Calculated properties

crystal  space group  system  theory  remark  result
inward migration of chlorine at the Co/Si-terminated (110) surface of CoSi2  -  1.2 Cl atoms/nm², from the lowest-energy site within 2.15 Å below the surface to the lowest-energy site at a depth of 2.15–4.3 Å  BEEF-vdW on rescaled rev-vdW-DF2 geometries  not checked against measurements; metastable, as a structure with a displaced host atom lies over 1 eV lower; a lower route may have been missed; the saddle leads to a state with a displaced host atom; not the effective barrier, as the route passes a lower minimum that would trap the atom  transition-state energy relative to the initial state, excluding zero-point energy -0.01 eV
gaseous InCl2(AsH3)  -  name: (arsine)dichloroindium  binary-encounter-Bethe (BEB) theory on G0W0 levels//ωB97X-D3(BJ)  this method missed its lab check  peak total electron-impact ionisation cross-section 16.9 Å²
O vacancy near the interface of ZrO2/SiO2 on the (001) surface of Si  -  0.8 Å on the a-SiO2 side of interface 3, the second one between SiO2 and ZrO2, at a site bonded to 1 Si + 2 Zr  HSE06  one site in one model  integrated spin density in charge state 0 0.00 Bohr magnetons; shortest interatomic distance across the vacant site, Si-Zr, for charge state q = 0 2.93 Å
AlSc  Pm-3m, #221  V in solid solution, rich limits from the elemental reference phases or the onset of spontaneous vacancy formation, neglecting secondary compound phases  PBEsol on r2SCAN geometries  the same calculation in r2SCAN missed its lab check; this route is in doubt  equilibrium activation energy for diffusion by the Sc vacancy mechanism, relative to its most stable site (Sc-rich limit) 4.25 eV; equilibrium activation energy for diffusion by the Al vacancy mechanism, relative to its most stable site (Sc-rich limit) 3.39 eV; equilibrium activation energy for diffusion by the Sc vacancy mechanism, relative to its most stable site (Al-rich limit) 1.75 eV; equilibrium activation energy for diffusion by the Al vacancy mechanism, relative to its most stable site (Al-rich limit) 4.62 eV
monoclinic HfO2  -  complex of hafnium-site zirconium and hafnium-site scandium, charge 0, spin 1/2, about C1 symmetry, nucleus: Zr with 7 O at 2.02 to 2.28 Å, part of the defect, 3.77 Å from the atom with the most spin  HSE06  the isotropic part lacks core polarization  ⁹¹Zr anisotropic hyperfine coupling constant b (A∥ = a + 2b) -0.09 MHz
MgO  Fm-3m  Ga on Mg's site next to a vacancy of O, charge -1, atom: Ga with 5 O at 2.31 to 2.49 Å and 8 Mg at 2.86 to 2.98 Å, part of the defect  PBEsol ΔSCF on r2SCAN geometries  such values missed their lab check, which had only other elements  Ga 2p core-level binding energy shift relative to substitutional Ga on the Mg site in charge state +1 -2.89 eV
zircon-type ZrSiO4  -  complex of an oxygen vacancy defect and zirconium-site lanthanum, charge -2, spin 1/2, about Cs symmetry, nucleus: Si with 3 O at 1.69 to 1.72 Å, 3.03 Å from the atom with the most spin  r2SCAN on HSE06 geometries  -  net spin within the atom's Voronoi cell 0.098 electrons
GeS2 (amorphous)  -  reaction S-S + H2 → S-H + H-S of one molecule with one S-S bond, at one 2.06 Å bond picked for a low transition state, for a low product and as typical, with the attacked S bonded to 1 S and 1 Ge, and the leaving S to 1 S and 1 Ge at an angle of 101° to the bond  r2SCAN+rVV10  a learned potential made the glass  theoretical band gap at Γ of the host cell before the molecule is added 1.48 eV; theoretical supercell band gap at Γ with the unreacted molecule nearby 1.48 eV; theoretical zone-center band gap of the transition-state supercell 1.21 eV; theoretical HOMO–LUMO gap of the product cell at Γ 1.45 eV
SiH2I on Co/Si-terminated CoSi(100) with preadsorbed acac (2.6 nm⁻²)  -  1.56 nm² cell, acac: acetylacetonate  rev-vdW-DF2  this method missed its lab check on clean surfaces; the clean surface's cell may differ in width  adsorption energy penalty vs. the clean surface (positive = weaker binding) 1.40 eV
aqueous species Au(C3H4N2)2(H2O)2³⁺  -  square planar, singlet, ligand bound by 2 ring N, protonated at ring N ×2; ligand, in any protonation state: imidazole  B3LYP-D4/C-PCM with no outer waters  -  r(O–H) for the most positive H 0.979 Å; zero point energy EZP 526.8 kJ mol⁻¹; CN of Au 4
atomic N adsorbed on bare TiC(100)  -  coverage 0.82 per nm²  r2SCAN+rVV10  a bond of the surface opens  slab deformation energy 1.94 eV; adsorbate-slab interaction energy, excluding deformation energies -7.02 eV; Ec^nl contribution to E_ads -0.07 eV; zero-point energy change upon adsorption (ΔZPE) 0.11 eV; maximum adsorbate vibrational wavenumber (harmonic approximation) 1739 cm^-1
Si4O5N2 layer on the (001) surface of silicon  -  Si atom (bonded to 1 O at 1.62 Å, 2 N at 1.70 to 1.78 Å and 1 Cl at 2.07 Å; bonded to the added Cl; 4.1 Å into the amorphous Si4O5N2 from the interface) at a Si dangling bond (backed by two N and one O) with added Cl (charge 0; 4.2 Å into the amorphous Si4O5N2 from the interface) in a stack  PBEsol ΔSCF on HSE06 geometries  atoms' shifts narrowly missed their lab check; one small model of the interface; the frozen core made Si's shifts 12% too large in test molecules; includes this model's interface dipole  Si 2p CLS vs. the average BE inside defect-free Si 3.44 eV; initial-state component of the Si 2p binding-energy shift, referenced to the average peak position inside the pristine silicon 1.91 eV; contribution of final-state effects to ΔEB(Si 2p), measured from the mean EB inside the Si without the defect 1.53 eV
C  Fd-3m, #227  complex of the vacancy and oxygen at a substitutional site, charge +1, spin 1/2, about Cs symmetry, nucleus: C with 4 C at 1.53 to 1.55 Å, 2.42 Å from the atom with the most spin, mean of 2 alike, the lower in isotropic coupling's size of 2 such  DD-PBE0 on HSE06 geometries  may be spin-contaminated  isotropic HFCC for ¹³C 27.8 MHz; dipolar part of the ¹³C hyperfine interaction, (A∥ − A_iso)/2 4.44 MHz; net spin within the atom's Voronoi cell 0.034 electrons
decomposition of SiH3N(CH3)2* to SiH2N(CH3)2* + H* over silicon-terminated tetragonal MoSi2(112) with preadsorbed iodine (5.6 atoms/nm²)  -  slab area 1.24 × 10⁻¹⁴ cm² per cell  optB88-vdW//rev-vdW-DF2  the same calculation in rev-vdW-DF2 missed its lab check on clean surfaces' barriers; the surface itself rearranges; the layer rearranges into a higher form than its reference, and a lower one may exist; the search may have missed a lower arrangement of the layer; it binds differently on the clean surface  difference in gas-referenced transition-state energy between the covered and clean surfaces (covered − clean) 1.01 eV
SiO2 on silicon(001) strained 1.5% in biaxial tension  -  Si atom (bonded to 3 Si at 2.41 to 2.52 Å; 1.8 Å from the defect's centre; 8.4 Å into the Si from the interface) at a Si vacancy (charge -1; spin moment 1 μB; 7.6 Å into the Si from the interface) in a stack  r2SCAN ΔSCF on HSE06 geometries  atoms' shifts narrowly missed their lab check; one small model of the interface; the mean of any spin-split line; the frozen core made Si's shifts 12% too large in test molecules  Si 2p CLS vs. the average BE inside defect-free Si 0.04 eV
protonolysis reaction SnCl4(g) + HBr(g) → SnBrCl3(g) + HCl(g)  -  -  ωB97X-D3(BJ)  -  entropy of reaction at 298 K and 1 bar 9.4 J/(mol K); zero-point vibrational energy contribution to the heat of reaction 0.7 kJ mol⁻¹